Calculated properties

[DFT-r2SCAN] Sc2Ir5AlB2 (Cmmm): D_calc = 13.45 g cm⁻³, formation energy with respect to competing phases = 250 meV per atom, cohesive energy = 6.72 eV atom⁻¹, DOS at the Fermi level = 0.14 per eV per atom
[DFT-r2SCAN] SrW5Ge3 (#2): D_calc = 11.63 g cm⁻³, formation energy with respect to competing phases = 73 meV per atom, DOS at the Fermi level = 0.38 per eV per atom
[DFT-r2SCAN] BaNiFe10TcO19 (#186): D_calc = 5.56 g cm⁻³, formation energy with respect to competing phases = 3 meV per atom, cohesive energy = 5.32 eV atom⁻¹
[DFT-r2SCAN] Mo3CrFe6Ge2 (#156): D_calc = 8.75 g cm⁻³, formation energy with respect to competing phases = 95 meV per atom, cohesive energy = 4.67 eV atom⁻¹, DOS at the Fermi level = 0.43 per eV per atom
[DFT-r2SCAN] HfRu5Cu2 (#143): D_calc = 11.97 g cm⁻³, formation energy with respect to competing phases = 69 meV per atom, cohesive energy = 5.85 eV atom⁻¹, DOS at the Fermi level = 0.59 per eV per atom
[r2SCAN+rVV10] AsSe2 (#5): D_calc = 4.87 g cm⁻³, formation energy with respect to competing phases = 15 meV per atom, cohesive energy = 2.92 eV atom⁻¹
[DFT-r2SCAN] Y7B (R-3m): D_calc = 4.50 g cm⁻³, formation energy with respect to competing phases = 41 meV per atom, cohesive energy = 4.46 eV atom⁻¹, DOS at the Fermi level = 0.73 per eV per atom
[DFT-r2SCAN] La8Zr5Tc3O28 (#166): D_calc = 6.23 g cm⁻³, formation energy with respect to competing phases = 4 meV per atom, cohesive energy = 6.97 eV atom⁻¹
[DFT-r2SCAN] Li5BO4 (#61): D_calc = 2.30 g cm⁻³, formation energy with respect to competing phases = 55 meV per atom, cohesive energy = 4.78 eV atom⁻¹
[DFT-r2SCAN] Sr2Gd2O5 (C2/m): D_calc = 6.06 g cm⁻³, formation energy with respect to competing phases = 52 meV per atom, cohesive energy = 6.21 eV atom⁻¹
[r2SCAN+rVV10] Rb2PbSn (#15): D_calc = 4.80 g cm⁻³, formation energy with respect to competing phases = 16 meV per atom, cohesive energy = 2.41 eV atom⁻¹
[DFT-r2SCAN] Co3Zn (#221): D_calc = 8.80 g cm⁻³, formation energy with respect to competing phases = 94 meV per atom, cohesive energy = 3.85 eV atom⁻¹, DOS at the Fermi level = 0.93 per eV per atom
[DFT-r2SCAN] Mn2Si3O8 (#17): D_calc = 2.98 g cm⁻³, formation energy with respect to competing phases = 38 meV per atom, cohesive energy = 5.98 eV atom⁻¹
[DFT-r2SCAN] MgZrN2 (#59): D_calc = 5.21 g cm⁻³, cohesive energy = 5.85 eV atom⁻¹
[DFT-r2SCAN] Co3Ga (#225): D_calc = 8.96 g cm⁻³, formation energy with respect to competing phases = 11 meV per atom, cohesive energy = 4.34 eV atom⁻¹, DOS at the Fermi level = 0.76 per eV per atom
[DFT-r2SCAN] ilmenite NaBiO3: D_calc = 6.51 g cm⁻³, formation energy with respect to competing phases = -18 meV per atom, cohesive energy = 3.63 eV atom⁻¹ [experiment: density 6.5 g/cm³ (given as relative density)]